Computed values

transition-state theory on r2SCAN+rVV10 run on bare TiN(100) surface, reaction Ru(EtCp)(dmpd) → Ru(dmpd)* + EtCp* (Ru(EtCp)(dmpd) = (2,4-dimethylpentadienyl)(ethylcyclopentadienyl)ruthenium) at a full inhibitor layer of ethanol (bound by EtOH → C2H5O* + ½ H2; 6.7 per nm²), less one molecule per cell,, A = 1.78 nm², P = 10 Pa (remark: not checked against measurements; a surface atom is drawn up, over an unknown barrier; from a constrained structure, not a true saddle; its electronic state is in doubt; the final products' energy is unknown; with estimated vibrations) finished: log10 of the net rate per site in s⁻¹ at 150 °C, ignoring competing reactions = -42.4, log10 of the net rate per site in s⁻¹ at 250 °C, ignoring competing reactions = -34.6, log10 of the net rate per site in s⁻¹ at 350 °C, ignoring competing reactions = -29.2
r2SCAN+rVV10 on rescaled rev-vdW-DF2 geometries run on Ti in place of one Si atom 0.4 Å below the Si-terminated NbSi2(10-12) surface (remark: the same calculation in rev-vdW-DF2 missed its lab check on pure metals) finished: substitution energy E_sub (Ti on the Si site, elemental solid reference states) = 1.00 eV, E_segr from a like site at 4.1 Å depth to this site (negative if exothermic) = 0.04 eV
PBEsol ΔSCF on r2SCAN+rVV10 geometries run on (2×2)-O_fcc/Ir(111) at θ_O = 0.25, surface Ir atom (bonded to 9 Ir, and to N of the adsorbate; 1.1 Å below the adsorbate-free surface's top heavy atom) beside reacted SiMe3(NMe2) (split into C4H12NSi (on Ir and O) and CH3 (on O)), adsorbate coverage of 0.98 per nm² (remark: its lab check passed, but had no case like this; other products may be lower) finished: Ir 4f7/2 binding energy (referenced to the Fermi level, calibrated to one measured line) = 60.42 eV, Ir 4f7/2 binding energy shift relative to the substrate peak = -0.39 eV
DFT-r2SCAN run on Hf₀.₅Zr₀.₅O₂ (polar orthorhombic, Pca2_1) co-doped with Al on 6.25% and Gd on 6.25% of cation sites, with charge-compensating vacancies on 3.12% of the O sublattice, 0 GPa, Hf₁₄Zr₁₄Al₂Gd₂O₆₂ quasirandom supercell, single configuration, single domain, 1-axis on the long axis, 3-axis on the polarization vector as defined from cubic fluorite (remark: not checked against measurements; uncertain, as one strain is very soft) finished: d31 = 4.0 pm/V, d32 = -4.3 pm/V, d15 = -3.7 pm/V, d24 = 28.3 pm/V
ωB97M-V/SMD//B3LYP-D4 run on transition state in the aqueous oxidation of the Si-H bond of Si(SiH3)3-H (a cluster model of silicon) by H2O2 with H3O⁺, 3 further explicit waters, etchant at 1 mol/L, its parts already together, one-step oxidation; at this point: Si-O forms, H-O forms, Si-H breaks, O-O breaks and 2 H transfers (remark: probably too high, as this functional overestimates saddles with a long O-O bond) finished: Wiberg bond index (WBI) for the Si-H bond to the departing group = 0.67, IAO net charge q(Si) of the central atom = 0.05 e, IAO-derived partial atomic charge on the H being displaced = -0.01 e, WBI(Si–O, forming) = 0.12
r2SCAN+rVV10 run on α-quartz SiO2(0001) with 9.7 F per nm², etch step (*O)2SiF2 + CHF3(g) → (*O)SiF3 + *OCHF2 (CHF3 breaking the Si-O back bond), 1.44 nm² cell (remark: not checked against measurements) finished: reactant adsorption energy (negative if bound) = -0.24 eV, ΔE (separated reactants → product) = 1.05 eV, reaction energy ΔE at the best site identified (product minus isolated reactants) = 0.61 eV
DD-RSH-CAM run on zinc-blende GaSb (F-43m), Ge on Ga's site (remark: an unsure finite-size correction; spin-orbit coupling matters here, and is left out; this method missed its lab check) finished: E(0/+1) - E_VBM = 0.92 eV, E_CBM - E(0/+1) = 0.10 eV
r2SCAN+rVV10 run on one Ta atom on free-standing monolayer 1H-MoS2 with O in place of both S atoms of one column (remark: this method missed its lab check; a lower state that displaces an atom of the sheet isn't counted) finished: adsorption energy at the most stable site, relative to the isolated atom (positive = bound) = 5.51 eV, E_f at the lowest-energy site (μ_Ta = bulk Ta) = 2.79 eV, ΔE at the most stable site, relative to an adatom on the defect-free sheet = -2.39 eV
transition-state theory on HSE06-D3(BJ)//r2SCAN+rVV10 run on OH-terminated amorphous Al₂O₃ (7.2 OH nm⁻²), reaction MoCl5 → MoCl4* + Cl* at a full inhibitor layer of CF3C2H4SH (bound by CF3C2H4SH + OH* → C3H4SF3* + H2O; 2.7 per nm²), less one molecule per cell,, A = 1.11 nm², P = 10 Pa (remark: not checked against measurements; from a constrained structure, not a true saddle; one patch of a glass that a learned potential made; the slab has a lower form; with estimated vibrations) finished: base-10 logarithm of the unimolecular rate constant from the adsorbed state in s⁻¹ at 400 °C = 2.0
HISS run on diamond cubic Si (Fd-3m), Au on Si's site next to interstitial H, net spin 1 μB at charge -1 and 0 μB at charge -2 finished: total mass-weighted distortion ΔQ (-1/-2) = 2.41 amu^½ Å, largest shift in atomic position between the relaxed -1 and -2 charge states = 0.36 Å
r2SCAN on r2SCAN+rVV10 geometries run on bare NiSi(010), in the setting Pnma, whose b is the shortest axis, Cl atom (in Cl4Si2; bonded to Si, and to Ni of the surface) of reacted Si2Cl6 (split into Cl4Si2 (on Ni and Si) and 2 × Cl (on Si)), coverage 0.89 per nm² (remark: the thin slab distorts; the surface is metastable, as it has a lower form; other products may be lower) finished: Cl Bader charge (ground state) = -0.71 e, Bader charge of Cl with the core hole (hole charge included) = -0.08 e, screening electrons gained by the adsorbate with the core hole (Bader count, which overstates charge transfer) = 0.77
HSE06 on r2SCAN geometries run on amorphous In-Ga-Zn oxide (In:Ga:Zn = 10:1:1), O atom (bonded to 2 In and 1 Zn at 1.94 to 2.07 Å), defect-free, quenched sample 3 (remark: such values missed their lab check; a learned potential made the glass; the sign means little, as η is near 1) finished: C_Q(¹⁷O) = 3.89 MHz
ωB97M-V//r2SCAN+rVV10 run on (010) surface of fluorinated β-Ga₂O₃, 11.6 F atoms/nm², reaction Ga* + 3 F* + pyridine(g) → Ga vacancy + GaF3(py)(g) (py = pyridine) at a top Ga atom (originally bonded to 3 F and 2 O), lateral cell area of 1.37 nm² (remark: not checked against measurements; the surface is metastable, as it has a lower form) finished: overall reaction energy per removed atom = 3.11 eV
LC-ωPBE-D3(BJ)/SMD//B3LYP-D4 with no outer waters run on formation of [WO₂(C₆H₅O)(OH)(H₂O)₂] and H₂O from [WO₂(OH)₂(H₂O)₂] and C₆H₆O in aqueous solution, ligand, in any protonation state: phenolate (remark: not checked against measurements, and ωB97M-V/SMD's mean absolute error on binding constants is 8.1 log units) finished: decimal logarithm of the equilibrium constant K at 25 °C = -1.5
a mean-field microkinetic model on rev-vdW-DF2 (worse than guessing on published processes) run on thermal (plasma-free) ALD of Mo on Mo(111), MoCl₅ + NH₃ chemistry, doses: 10 Pa for 2 s then 100 Pa for 10 s, with 5 s purges (remark: this model missed its lab check; saturation is unsure, as dense layers rebuild the surface; no growth of Mo, with solid MoCl2 favoured; that may be false, as this functional puts deposition too far uphill) finished: net number of Mo atoms deposited per unit area per cycle at 100 °C = 0.00 atoms/nm²
r2SCAN + Boltzmann transport with a constant mean free path run on Heusler LuNi₂Sn (Fm-3m, no. 225), crystal structure from r2SCAN (remark: this method missed its lab check) finished: apparent carrier density 1/(e·abs(⟨RH⟩)) at 295 K = 3.80 ×10²² cm⁻³, Hall mobility per nm of mean free path at 295 K = 1.27 cm²/(V s)
r2SCAN+rVV10 run on monoclinic (P21/c) Hf0.5Zr0.5O2 with Mg on 3.12% of the cation sites and W on 3.12% of the cation sites, stress-free, one quasi-random Hf15Zr15MgWO64 cell finished: mass density = 7.952 g/cm³, effective polar vibrational mode frequency = 344 cm^-1
ωB97M-V//ωB97X-D3(BJ) run on the gas-phase dissociative ionization e⁻ + HfF3(NH3) → HfF2(NH3) + F⁺ + 2 e⁻ (remark: not checked against measurements; the spin-orbit correction may lower a closed shell slightly too much) finished: thermodynamic energy threshold E_thr at 0 K = 24.05 eV
RPBE//r2SCAN+rVV10 run on clean Si(001)-2×1 at an in-plane strain of −1.5%, reaction Ge (second layer) + Si (top layer) → Ge (top layer) + Si (second layer) (direct exchange between the top two layers; the two bonded atoms swap places directly, with no adatom or vacancy to help), 2.29 nm² slab cell (remark: not checked against measurements; a bare dimer is flat rather than buckled in some state) finished: reaction energy = -0.24 eV, ΔEr to the product at the lowest-energy site found = -0.42 eV
scalar-relativistic MP2 run on isolated neutral B–Cr atom pair, lowest electronic state found, unrestricted calculation (remark: unlike r2SCAN's) finished: net number of unpaired spins at a separation of 0.6 Å = 1, net number of unpaired spins at a separation of 1.2 Å = 1, net number of unpaired spins at a separation of 1.3 Å = 1, net number of unpaired spins at a separation of 1.4 Å = 1, net number of unpaired spins at a separation of 1.5 Å = 1
transition-state theory on rev-vdW-DF2//r2SCAN+rVV10 run on W (110), bare, reaction [C5H4N]* + Mo(CO)6 → [C5H4N]Mo(CO)5* + CO at a full inhibitor layer of pyridine (bound by pyridine → C5H4N* + ½ H2; 4.7 per nm²), A = 1.48 nm², P = 10 Pa (remark: not checked against measurements; a higher saddle may lie on the way; with estimated vibrations) finished: log10 of the net rate per site in s⁻¹ at 150 °C, ignoring competing reactions = -34.6, log10 of the net rate per site in s⁻¹ at 250 °C, ignoring competing reactions = -28.5, log10 of the net rate per site in s⁻¹ at 350 °C, ignoring competing reactions = -24.3
DFT-r2SCAN run on amorphous InGaZnO4, O atom (bonded to 3 Ga; 2.71 Å from the defect) at an O vacancy holding one H (charge +1; as H on metal; the missing O was bonded to 1 In, 2 Ga and 1 Zn; nearest metals Zn at 2.0 Å, Ga at 2.2 Å, In at 2.3 Å, Zn at 3.3 Å and Ga at 3.4 Å) (remark: such values missed their lab check; a learned potential made the glass; includes a lasting rearrangement of the glass) finished: C_Q(¹⁷O) = 5.86 MHz, asymmetry ηQ of the quadrupole coupling tensor = 0.20
ωB97M-V/SMD//B3LYP-D4 with no outer waters run on [Cu(NO₃)₂(H₂O)₂]⁻ in aqueous solution, tetrahedral, singlet, ligand bound by 2 O; ligand, in any protonation state: nitrate finished: intrinsic atomic orbital (IAO) charge of the Cu atom = 0.75 e, average NO₃ ligand charge (IAO) = -0.87 e, mean IAO partial charge on the H₂O ligands = 0.00 e, q_IAO(most positive H) = 0.422 e
DFT-HSE06 run on interstitial H near the interface of amorphous HfO2 on amorphous SiO2, 0.4 Å into the amorphous SiO2 from interface 2, bonded to 1 O at charge +1, bonded to 1 Si at charge -1 (remark: one site in one model; the H stays a proton, with its electrons on the stack's own atoms) finished: total spin magnetization in charge state 0 = 1 μB, d_min of the H atom (bond to O, q = 0) = 0.997 Å, net atomic charge on the H atom from IAO population analysis, charge state 0 = 0.39 e, largest local magnetic moment by Hirshfeld analysis, on Hf, charge state 0 = 0.41 μB